First-principles data

A substitutional gold impurity at the zirconium site (Au<sub>Zr</sub>) in baddeleyite (ZrO<sub>2</sub>) (in the q = +1 charge state) was studied in DFT (r2SCAN) (remark: such values missed their lab check, which had only other elements), where its initial-state Zr 3d binding-energy shift from the perfect crystal (one atom 3.2 Å from the defect's centre) equals 0.22 eV, its initial-state Zr 3d binding-energy shift from the perfect crystal (one atom 3.4 Å from the defect's centre, the lower in value of 2 sorts there) equals 0.21 eV, its initial-state Zr 3d binding-energy shift from the perfect crystal (one atom 3.4 Å from the defect's centre, the higher in value of 2 sorts there) equals 0.31 eV, its initial-state Zr 3d binding-energy shift from the perfect crystal (one atom 3.5 Å from the defect's centre) equals 0.18 eV, its initial-state Zr 3d binding-energy shift from the perfect crystal (one atom 3.6 Å from the defect's centre) equals 0.07 eV and its initial-state Zr 3d binding-energy shift from the perfect crystal (one atom 3.7 Å from the defect's centre) equals -0.04 eV. Within ωB97M-V/SMD//B3LYP-D4 with no outer waters, the aqueous conversion of [Cu(C10H13N2O8)]⁻ (distorted octahedral, doublet, ligand bound by 2 amine N and 4 carboxyl O, protonated at carboxyl O) to [Cu(C10H13N2O8)(H2O)]⁻ (octahedral, doublet, ligand bound by 2 amine N and 3 carboxyl O, protonated at carboxyl O) (balanced by liquid water; ligand, in any protonation state: ethylenediaminetetraacetate) (remark: not checked against measurements) is found to have a standard Gibbs energy change at 25 °C of 10.8 kJ/mol. Within HSE06 on r2SCAN+rVV10 geometries, o-ZrO<sub>2</sub> (Pca2_1) anion-codoped with N (3.12% of the anion sites) and F (3.12% of the anion sites) (stress-free conditions, Zr<sub>32</sub>O<sub>60</sub>N<sub>2</sub>F<sub>2</sub> computational cell, 32 formula units reversing polarization by the lowest-barrier unconstrained path located) (remark: not checked against measurements; its saddle is one of uniform reversal) is found to have a switching barrier of 43.7 meV per formula unit. Within r2SCAN on r2SCAN+rVV10 geometries, a substrate-free HfO<sub>2</sub> film 6 cation layers thick, cut parallel to the (001) plane of the monoclinic P21/c crystal (2×1 cell, bare, 2 In and 1 V_O per 53 Å² cell with In substituted for Hf, dopants in the middle layers) (remark: not checked against measurements) is found to have a solution energy (taking up bixbyite In2O3 and giving off monoclinic HfO2) of 1.023 eV per In and a magnitude of the change on doping in the vacuum-level step of 0.51 eV. The band of the bend of GeH bonded to Ge and two Si (2 modes per cell) at the reacting site after the step SiHCl3(g) → SiCl3* + H* (at the two atoms of one dimer (bare Ge and bare Ge)) on clean 2×1-reconstructed Si(001) surface (cell area 2.4 nm²) was studied in rev-vdW-DF2 (remark: not checked against measurements; the product may have lower forms), where its infrared intensity (per cell, field normal to the surface) equals 0.3 km/mol. Within r2SCAN+rVV10 on r2SCAN geometries, one impact of a neutral 25 eV Ar atom on monolayer WSe<sub>2</sub> (incident along the normal, aimed at a point 0.1 Å from the highest W atom, on a line that passes 1.84 Å from Se at the top and 1.87 Å from Se at the top, slab at 0 K, at the moment of the greatest force on the projectile) (remark: not checked against measurements; one trajectory, not a mean) is found to have a potential energy (relative to the slab at rest and the projectile far away) of 17.00 eV. Within r2SCAN+rVV10, a rearranged form of amorphous Si3N4 with F and NH, after adsorbing 5.2 HF per nm² (1.16 nm² cell) (remark: a rebuilt layer, which a real surface needn't reach; one patch of a glass that a learned potential made) is found to have a highest occupied level of the slab's upper half (relative to vacuum) of -5.18 eV and a lowest unoccupied level of the slab's upper half (relative to vacuum) of -0.97 eV. Within DFT (LDA), monolayer CuAlP<sub>2</sub>S<sub>6</sub> in the CuInP<sub>2</sub>S<sub>6</sub> structure (P up, relaxed from a polar starting geometry) (remark: not checked against measurements; another form is lower than the polar one) is found to have a lattice constant of 5.861 Å, a thickness between its outer atomic planes of 3.19 Å, an out-of-plane 2D polarization (positive upward) of 5.22 pC/m and an electrostatic potential step (vacuum above minus below) of 0.590 V. Within ωB97M-V/SMD//B3LYP-D4 with no outer waters, aqueous [WO(H3SiO4)(OH)2(H2O)2] (distorted octahedral, doublet, ligand bound by 1 O, protonated at O ×3; ligand, in any protonation state: silicate) is found to have an intrinsic atomic orbital charge on W of 1.90 e, an intrinsic atomic orbital charge on the H3SiO4 ligand of -0.49 e, a mean intrinsic atomic orbital charge per hydroxide ligand of -0.48 e, a mean intrinsic atomic orbital charge per water ligand of 0.12 e, an intrinsic atomic orbital charge on the oxo ligand of -0.70 e and an intrinsic atomic orbital charge on the most positive H of 0.441 e. Y interstitial in a-Si<sub>2</sub>N<sub>2</sub>O (mean of per-cell minimum-energy sites) was studied in DD-PBE0 on r2SCAN geometries (remark: not checked against measurements; a learned potential made the glass; the guest binds to a flaw of the glass in some cells; a charge between them is left out, as it didn't stay on the guest), where its transition level above valence band (+3/+1) equals 1.78 eV. Within hybrid DFT (HSE06), a substitutional cadmium impurity at the indium site (Cd<sub>In</sub>) in bixbyite In<sub>2</sub>O<sub>3</sub> (space group Ia-3) (charge +1, spin 1, on the In site with 6 O at a mean 2.19 Å, about C2 symmetry, nucleus: In with 6 O at 2.13 to 2.19 Å, 2.19 Å from the atom with the most spin, mean of 2 alike) (remark: a lower, rearranged state exists; the isotropic part lacks core polarization) is found to have a principal ¹¹⁵In hyperfine value (smallest in size) of -70.0 MHz, a principal ¹¹⁵In hyperfine value (middle in size) of -70.5 MHz and a principal ¹¹⁵In hyperfine value (largest in size) of -74.4 MHz. Within DFT (r2SCAN), an In atom (bonded to 5 O; 2.91 Å from the defect) at interstitial H (charge -1; as H on metal; nearest metals Ga at 1.7 Å, In at 1.9 Å, In at 2.9 Å, In at 3.2 Å and Ga at 3.6 Å) in amorphous In-Ga-O with In:Ga = 2:1 (remark: not checked against measurements; a learned potential made the glass; usually not the lowest form at this charge; without the cell's charged background, about 0.2 eV higher per unit of positive charge; with the core hole its sign may differ) is found to have an initial-state In 1s binding-energy shift (relative to its element's mean in the defect-free film) of 0.04 eV and an initial-state In 1s binding-energy shift (relative to the same atom without the defect) of 0.13 eV. Within RPBE//rev-vdW-DF2, the splitting of surface-bound SiH<sub>4</sub> into surface-bound SiH<sub>3</sub> and H on the Ni/Si-terminated (111) face of NiSi already carrying 6.9 adsorbed chlorine atoms per square nanometer (surface cell area 1.16 nm²) (remark: the reactant is unbound in this method, so this means little) is found to have an activation barrier from the adsorbed reactant of 0.43 eV. Within RPBE//r2SCAN+rVV10, the reaction O-H* + ZrCp(NMe2)3 → O-Zr(C5H5)(NMe2)2* + HNMe2 (first ligand exchange) on hydroxylated anatase TiO<sub>2</sub>(001) (4.7 terminal OH nm⁻²) (1.28 nm² surface cell) (remark: not checked against measurements; a more strongly bound state lies off this path; an electron probably moves on adsorption; charge probably enters the slab's conduction band, so it's sensitive to the k-mesh and method; the surface has already gained unpaired spins) is found to have an adsorption energy before reaction (negative if bound) of 1.17 eV. single Nb atom on freestanding 1T-HfS<sub>2</sub> monolayer with two S vacancies at nearest sites on opposite faces (at the first-order saddle point of the penetration path) was studied in r2SCAN+rVV10, where its distance from the sheet's mid-plane equals 0.17 Å, its Bader charge of Nb equals 0.32 e, its shortest Nb-S distance equals 2.51 Å, its shortest Nb-Hf distance equals 2.66 Å and its deformation energy of the sheet equals 1.61 eV. Within HSE06 on r2SCAN geometries, V-doped Si (Fd-3m, 3.12 at.% substitutional V, 1.5×10²¹ cm⁻³) (periodic charge-neutral doping, pristine r2SCAN lattice constants, SOC not included) (remark: not checked against measurements; its carriers are neither clearly free nor bound) is found to have a shift of the conduction band edge on doping (aligned at the host's cores) of 0.088 eV, a spectral weight kept by the conduction band edge of 67 % and a share of the conduction band edge on V of 16 %.